| Compound | System | Method | Remark | Result |
|---|---|---|---|---|
| amorphous GeS2 | one HF molecule, at one cell's lowest site, centred 3.04 Å from the nearest atom of the undisturbed glass, closest contacts H to S 2.14 Å and H to Ge 3.05 Å, at rest | r2SCAN+rVV10 | a learned potential made the glass | Bader charge of the molecule -0.08 e; bond length in the molecule 0.954 Å; largest displacement of an atom of the glass 0.06 Å; strain energy of the glass 0.02 eV |
| amorphous ZnSnO3 | one H2 molecule, at one cell's lowest site, centred 2.42 Å from the nearest atom of the undisturbed glass, closest contact H to O 2.18 Å, at rest | r2SCAN+rVV10 | a learned potential made the glass; for the intact gas, which may also react with the glass | Bader charge of the molecule -0.01 e; bond length in the molecule 0.750 Å; largest displacement of an atom of the glass 0.42 Å; strain energy of the glass 0.05 eV |
| CaMgSi$_2$O$_6$ in non-crystalline form | one H2 molecule, lowest-energy interstitial site of one cell, centre 2.6 Å from the nearest pristine host atom, shortest contact with the host H···O 2.42 Å, static configuration | r2SCAN+rVV10 | a learned potential made the glass | Bader charge of the molecule -0.01 e; bond length in the molecule 0.753 Å; largest displacement of an atom of the glass 0.09 Å; strain energy of the glass 0.00 eV |
| SiO$_2$ (amorphous, low density) | one NO molecule, guest at the saddle point, in the migration bottleneck of one glass model, centred 3.23 Å from the nearest atom before gas insertion, tightest contact N to O 3.22 Å | r2SCAN+rVV10 | the glass is a bond-switching model; the search can miss sites where the gas takes an electron or reacts; the top is approximate, as no saddle converged | Bader charge of the molecule 0.00 e; share of the free molecule's spin that stays on it 0.99; bond length in the molecule 1.165 Å; largest displacement of an atom of the glass 0.01 Å; strain energy of the glass 0.00 eV |
| amorphous Hf2Si2O5N2 | one N2 molecule, at one cell's lowest site, centred 2.57 Å from the nearest atom of the undisturbed glass, closest contact N to O 2.50 Å, at rest | r2SCAN+rVV10 | a learned potential made the glass | Bader charge of the molecule -0.11 e; bond length in the molecule 1.114 Å; largest displacement of an atom of the glass 0.19 Å; strain energy of the glass 0.24 eV |
| SnO$_2$ in non-crystalline form | one triplet O2 molecule, most stable site in a single supercell, center 2.3 Å from the nearest unperturbed host atom, shortest guest–host distance d(O–O) = 2.39 Å, static | r2SCAN+rVV10 | a learned potential made the glass; the search can miss sites where the gas takes an electron or reacts | Bader charge of the molecule -0.10 e; share of the free molecule's spin that stays on it 0.95; bond length in the molecule 1.228 Å; largest displacement of an atom of the glass 0.46 Å; strain energy of the glass 0.23 eV |
| amorphous La2Si2O7 | one H2O molecule, at one cell's bottleneck, centred 1.57 Å from the nearest atom of the undisturbed glass, closest contact H to O 1.39 Å, at the transition state | r2SCAN+rVV10 | a learned potential made the glass; bonds of the glass change; for the intact gas, which may also react with the glass; what the saddle joins is unconfirmed; the barrier is only a lower bound for its path; a lower path may be missing | Bader charge of the molecule -0.06 e; longest bond length in the molecule 1.046 Å; largest displacement of an atom of the glass 1.90 Å; strain energy of the glass 1.98 eV; strain energy that stays once the gas is removed 0.70 eV |
| amorphous Ta2O5 | one triplet O2 molecule, at one cell's lowest site, centred 2.51 Å from the nearest atom of the undisturbed glass, closest contact O to O 2.62 Å, at rest | r2SCAN+rVV10 | a learned potential made the glass; the search can miss sites where the gas takes an electron or reacts | Bader charge of the molecule -0.04 e; share of the free molecule's spin that stays on it 0.97; bond length in the molecule 1.224 Å; largest displacement of an atom of the glass 0.12 Å; strain energy of the glass 0.08 eV |